compound	system	method	remark	result
a-Ga-Zn-O (cation ratio Ga:Zn = 1:2)	Zn atom (bonded to 4 O; 3.88 Å from the defect) at interstitial H (charge -1; as H on metal; nearest metals Zn at 1.6 Å, Zn at 1.7 Å, Ga at 2.5 Å, Zn at 2.9 Å and Zn at 2.9 Å)	HSE06 on r2SCAN geometries	such values missed their lab check; a learned potential made the glass; usually not the lowest form at this charge; includes a lasting rearrangement of the glass	quadrupole coupling C_Q of ⁶⁷Zn -22.0 MHz
a-In-Zn-O (cation ratio In:Zn = 2:1)	Zn atom (bonded to 4 O at 1.92 to 2.07 Å), quenched structure 3, no defects	HSE06 on r2SCAN geometries	such values missed their lab check; a learned potential made the glass	quadrupole coupling C_Q of ⁶⁷Zn 21.5 MHz
low-density amorphous InGaZnO4 (5.24 g/cm³)	Zn atom (neighbours O at 1.86 and 1.97 Å; H at 1.57 Å; nearest metal Ga at 2.99 Å; 1.57 Å from the defect) at an O vacancy with one H 3.7 Å away (charge -1; as H on metal; the missing O was bonded to 1 In and 2 Zn; the metals nearest to the vacant site are In at 1.7 Å, Zn at 1.8 Å, Zn at 1.9 Å, Zn at 2.5 Å and Zn at 3.2 Å)	HSE06 on r2SCAN geometries	such values missed their lab check; a learned potential made the glass; metals trap two of the electrons, and in HSE06 such forms are almost never as stable as charge +1	quadrupole coupling C_Q of ⁶⁷Zn 52.8 MHz; field-gradient asymmetry η 0.57
a-In-Zn-O (cation ratio In:Zn = 1:3)	Zn atom (bonded to 4 O; 3.58 Å from the defect) at an O vacancy (charge +2; the missing O was bonded to 2 In and 2 Zn; nearest metals Zn at 2.1 Å, Zn at 2.5 Å, In at 2.5 Å, Zn at 2.9 Å and In at 2.9 Å)	LAK on r2SCAN geometries	such values missed their lab check; a learned potential made the glass; includes a lasting rearrangement of the glass	quadrupole coupling C_Q of ⁶⁷Zn 10.5 MHz
a-Ga-Zn-O (cation ratio Ga:Zn = 2:1)	Zn atom (bonded to 5 O; to 4 O without the defect; 3.20 Å from the defect) at interstitial H (charge -1; as H on metal; nearest metals Ga at 1.6 Å, Ga at 2.7 Å, Zn at 2.8 Å, Zn at 3.0 Å and Ga at 3.0 Å)	r2SCAN	such values missed their lab check; a learned potential made the glass; usually not the lowest form at this charge; includes a lasting rearrangement of the glass; the sign means little, as η is near 1	quadrupole coupling C_Q of ⁶⁷Zn 9.5 MHz; field-gradient asymmetry η 0.90
a-In-Zn-O (cation ratio In:Zn = 1:2)	Zn atom (with a share of the trapped electrons; neighbours O at 2.00, 2.08 and 2.24 Å; nearest metal Zn at 2.44 Å; 1.53 Å from the defect) at an O vacancy (charge 0; the missing O was bonded to 3 Zn; nearest metals Zn at 1.5 Å, Zn at 1.7 Å, Zn at 1.7 Å, Zn at 2.9 Å and Zn at 3.2 Å)	HSE06 on r2SCAN geometries	such values missed their lab check; a learned potential made the glass; the sign means little, as η is near 1	quadrupole coupling C_Q of ⁶⁷Zn -22.5 MHz; field-gradient asymmetry η 0.93
a-Ga-Zn-O (cation ratio Ga:Zn = 1:1)	Zn atom (bonded to 4 O; 2.52 Å from the defect) at interstitial H (charge -1; as a hydroxyl; nearest metals Zn at 2.2 Å, Zn at 2.3 Å, Zn at 2.4 Å, Zn at 2.5 Å and Zn at 2.8 Å)	HSE06 on r2SCAN geometries	such values missed their lab check; a learned potential made the glass; metals trap two of the electrons; includes a lasting rearrangement of the glass; the sign means little, as η is near 1	quadrupole coupling C_Q of ⁶⁷Zn -14.5 MHz
a-In-Zn-O (cation ratio In:Zn = 1:5)	Zn atom (bonded to 4 O; 3.44 Å from the defect) at interstitial H (charge +1; as a hydroxyl; nearest metals Zn at 2.4 Å, Zn at 2.4 Å, Zn at 2.5 Å, In at 2.7 Å and Zn at 2.7 Å)	r2SCAN	such values missed their lab check; a learned potential made the glass	quadrupole coupling C_Q of ⁶⁷Zn -14.9 MHz; field-gradient asymmetry η 0.53